We ran r2SCAN on Bi8Sb7PO32 (P-1) and found that its volume is 13 Å³/atom.
We ran r2SCAN on MgPd4Au4 (I4/mmm) and found that its volume is 16 Å³/atom.
We ran evGW0 on Sr8Cr7O28(SO4) (P1) and found that its calculated band gap is 6.0 eV.
When NbWS4 (Pm) is calculated with r2SCAN+D4, the shear modulus is 36 GPa and the Young's modulus is 88 GPa.
When delafossite CuInO2 (R-3m) is calculated with r2SCAN, the electronic permittivity by r2SCAN is 4.98.
We ran r2SCAN on the Y6VO12(0001) surface (R-3) and found that its work function is 6.2 eV.
We ran r2SCAN on the Ca7CuZn24O32(1-11) surface (P1) and found that its surface energy is 0.8 J/m2.
When LiIn7Nb8F48 (R-3) is calculated with r2SCAN, the formation energy is -3.1 eV/atom.